{"compound": "amorphous Si3N4 with 4.3 NH2 and 4.3 NH per 100 Å² of surface", "system": "Mo(CO)6 adsorbed on a full inhibitor layer of butylamine (bound by BuNH2 → C4H11N*; 1.7 per nm²), less one molecule per cell,, surface cell area 1.16 nm², p = 10 Pa", "method": "transition-state theory on rev-vdW-DF2//r2SCAN+rVV10", "remark": "not checked against measurements; one patch of a glass that a learned potential made; the slab has a lower form; with estimated vibrations", "log10 θ_eq of the intact molecule at 250 °C, neglecting reactions": -8.8}
{"compound": "bare Ru(0001)", "system": "RuO4 adsorbed on a full inhibitor layer of acetylacetone (enol) (bound by Hacac → C5H7O2* + ½ H2; 2.5 per nm²), less one molecule per cell,, 1.57 nm² cell, gas at 10 Pa", "method": "transition-state theory on r2SCAN+rVV10", "remark": "not checked against measurements; with estimated vibrations", "log10 θ_eq of the intact molecule at 250 °C, neglecting reactions": 0.0}
{"compound": "amorphous SiO2 surface with an OH density of 4.1 nm⁻²", "system": "(dimethylamino)dimethyl(octyl)silane adsorbed, surface cell area 2.90 nm², p = 10 Pa", "method": "transition-state theory on HSE06-D3(BJ)//r2SCAN+rVV10", "remark": "not checked against measurements; crowded by its periodic images; one patch of a glass that a learned potential made; the slab has a lower form", "log10 θ_eq of the intact molecule at 250 °C, neglecting reactions": -2.4}
{"compound": "clean W(110)", "system": "Mo(CO)6 adsorbed on a full inhibitor layer of hexanethiol (bound by HexSH → C6H13S* + ½ H2; 6.1 per nm²), less one molecule per cell,, surface cell area 1.48 nm², p = 10 Pa", "method": "transition-state theory on rev-vdW-DF2//r2SCAN+rVV10", "remark": "not checked against measurements; the reference layer relaxed to a lower form; with estimated vibrations", "log10 θ_eq of the intact molecule at 250 °C, neglecting reactions": -9.4}
{"compound": "clean TiN(100)", "system": "MoCl5 adsorbed on a full inhibitor layer of pivalic acid (bound by tBuCOOH → C5H9O2* + ½ H2; 3.9 per nm²), less one molecule per cell,, surface cell area 1.78 nm², p = 10 Pa", "method": "transition-state theory on r2SCAN+rVV10", "remark": "not checked against measurements; each molecule is taken to wait as the bound ion; the adsorbed precursor is ionized, so this holds only at about one per cell; with estimated vibrations", "log10 θ_eq of the intact molecule at 400 °C, neglecting reactions": -0.8}